Calculated properties

formula	space group	theory	result
Y4IrPd3	P4/mmm	r²SCAN	4d orbital population per Y atom (occupied states) 2.0; occupied Y 4d band centre relative to EF -2.61 eV; 5d orbital population per Ir atom (occupied states) 8.0; occupied Ir 5d band centre relative to EF -2.57 eV; 4d orbital population per Pd atom (occupied states) 9.3; occupied Pd 4d band centre relative to EF -3.45 eV
BaCa₄Rh	C2/c	r²SCAN	5p orbital population per Ba atom (occupied states) 6.0; occupied Ba 5p band centre relative to EF -14.65 eV; 4d orbital population per Rh atom (occupied states) 9.2; occupied Rh 4d band centre relative to EF -1.92 eV
ScZrP	P6̄2m	r²SCAN	3d orbital population per Sc atom (occupied states) 2.0; occupied Sc 3d band centre relative to EF -1.71 eV; 4d orbital population per Zr atom (occupied states) 3.2; occupied Zr 4d band centre relative to EF -1.65 eV; 3p orbital population per P atom (occupied states) 3.8; occupied P 3p band centre relative to EF -3.77 eV
In₅S₇	C2/m	r²SCAN	5s orbital population per In atom (occupied states) 1.0; occupied In 5s band centre relative to EF -6.82 eV; 5p orbital population per In atom (occupied states) 1.5; 3p orbital population per S atom (occupied states) 4.6; occupied S 3p band centre relative to EF -3.89 eV
MgPt₂Zn	Cmmm	r²SCAN	5d orbital population per Pt atom (occupied states) 9.4; occupied Pt 5d band centre relative to EF -3.35 eV; 3d orbital population per Zn atom (occupied states) 10; occupied Zn 3d band centre relative to EF -7.30 eV
AgS₃Br	P1̄	r²SCAN+rVV10	4d orbital population per Ag atom (occupied states) 9.9; occupied Ag 4d band center relative to the valence band maximum -3.27 eV; 3p orbital population per S atom (occupied states) 4.1; 4p orbital population per Br atom (occupied states) 5.5; occupied Br 4p band center relative to the valence band maximum -3.11 eV
Sc₄MgRhCu₂	R3̄m	r²SCAN	3d orbital population per Sc atom (occupied states) 1.9; occupied Sc 3d band centre relative to EF -1.78 eV; 4d orbital population per Rh atom (occupied states) 8.4; occupied Rh 4d band centre relative to EF -2.87 eV; 3d orbital population per Cu atom (occupied states) 9.7; occupied Cu 3d band centre relative to EF -3.18 eV
Ti₂Rh₅As	Pbam	r²SCAN	4p orbital population per As atom (occupied states) 3.5; occupied As 4p band centre relative to EF -5.63 eV
Ba₅Ti₂As₆	Pbam	r²SCAN+rVV10	4p orbital population per As atom (occupied states) 4.5; occupied As 4p band center relative to the valence band maximum -1.55 eV
AgCd₃Zr₃F₂₀	P6₃/m	r²SCAN	4d orbital population per Ag atom (occupied states) 9.3; occupied Ag 4d band center relative to the valence band maximum -1.66 eV; 4d orbital population per Cd atom (occupied states) 10; occupied Cd 4d band center relative to the valence band maximum -5.23 eV; 4d orbital population per Zr atom (occupied states) 1.5; occupied Zr 4d band center relative to the valence band maximum -3.87 eV
CaMgZnAl	F4̄3m	r²SCAN	3d orbital population per Zn atom (occupied states) 10; occupied Zn 3d band centre relative to EF -7.43 eV; 3p orbital population per Al atom (occupied states) 3.4; occupied Al 3p band centre relative to EF -1.95 eV
La6FeAu2	P21/c	r²SCAN	5d orbital population per La atom (occupied states) 2.2; occupied La 5d band centre relative to EF -1.40 eV; 4f orbital population per La atom (occupied states) 0.2; occupied La 4f band centre relative to EF -1.32 eV; 3d orbital population per Fe atom (occupied states) 7.0; occupied Fe 3d band centre relative to EF -1.57 eV
BaSrMgSbAs	Cmc2₁	r²SCAN+rVV10	5p orbital population per Ba atom (occupied states) 6.0; occupied Ba 5p band center relative to the valence band maximum -13.08 eV; 5s orbital population per Sb atom (occupied states) 1.8; occupied Sb 5s band center relative to the valence band maximum -8.24 eV; 5p orbital population per Sb atom (occupied states) 5.0; occupied Sb 5p band center relative to the valence band maximum -1.24 eV
Sr8AsP3I4	R-3m	r²SCAN+rVV10	5p orbital population per I atom (occupied states) 5.7; occupied I 5p band center relative to the valence band maximum -3.67 eV
SrIrPtAl₂	P4/nmm	r²SCAN	5d orbital population per Ir atom (occupied states) 8.3; occupied Ir 5d band centre relative to EF -2.58 eV; 5d orbital population per Pt atom (occupied states) 9.2; occupied Pt 5d band centre relative to EF -3.77 eV; 3p orbital population per Al atom (occupied states) 2.2; occupied Al 3p band centre relative to EF -3.32 eV
C8H24N4O20P4	P-1	r²SCAN+rVV10	2p orbital population per C atom (occupied states) 2.3; occupied C 2p band center relative to the valence band maximum -5.13 eV; 1s orbital population per H atom (occupied states) 0.5; occupied H 1s band center relative to the valence band maximum -6.00 eV; 3p orbital population per P atom (occupied states) 1.2; occupied P 3p band center relative to the valence band maximum -5.67 eV